Simulation summary

When tetragonal perovskite NbKO3 (uniaxially strained by +1.6% along [100]) is calculated with r2SCAN+D3(BJ), the calculated band gap is 1.97 eV.
We ran WC on CsCl-type RuHf and found that its density of states within about 0.2 eV of the Fermi level is 0.235 states/eV per atom, its mean Fermi velocity is 6.865 10⁵ m/s, its Drude plasma energy (mean over directions) is 4.129 eV and its resistivity times mean free path, ρλ (mean over directions) is 23.49 10⁻¹⁶ Ω m².
When Hf2Ru2AsP (space group P-6) (+2% biaxial strain in the (0001) plane) is calculated with SevenNet-0 (machine-learned potential), the energy relative to the unstrained cell is 5.632 meV/atom and the mean in-plane stress, positive in tension is 2.918 GPa.
We ran Buckingham (force field) on rutile TiO2 (space group P42/mnm) (+0.75% biaxial strain in the (001) plane) (remark: without LO-TO splitting) and found that its highest zone-center phonon is 848 cm⁻¹. In experiments on unstrained TiO2 (rutile, P42/mnm), the highest zone-centre phonon is 24.78 THz (B2g mode, Raman scattering).
We ran PET-OMat-S (machine-learned potential) on Ni5CoFe2 (space group P4/mmm) and found that its formation energy is -0.08 eV per atom.
When ordered K1.5Li0.5O (space group Pn-3m) (P = 16 GPa) is calculated with DFT-LDA, the calculated band gap is 2.20 eV.
We ran DFT-LDA on NaCl-type LiF and found that its Poisson's ratio (Hill average) is 0.211, its longitudinal speed of sound in a polycrystal is 7.684 km/s, its transverse speed of sound in a polycrystal is 4.652 km/s and its elastic Debye temperature is 782.6 K. Experiment gives it a Poisson's ratio of 0.225, a longitudinal speed of sound of 7.15 km/s (rock salt, polycrystal), a transverse speed of sound of 4.285 km/s (rock salt, 297 K, adiabatic, Hill average from single-crystal constants, resonance) and a Debye temperature of 730 K (calorimetric, near 0 K, from T^3 law).
When ordered LuSc0.5In0.5N2 (space group R3m) is calculated with PET-MAD-S 1.6+D3(BJ) (machine-learned potential), the shear modulus (Hill average) is 129.3 GPa, the Young's modulus (Hill average) is 315.0 GPa, the elastic constant C11 is 378.4 GPa, the elastic constant C12 is 92.50 GPa, the elastic constant C13 is 88.16 GPa and the elastic constant C33 is 384.4 GPa.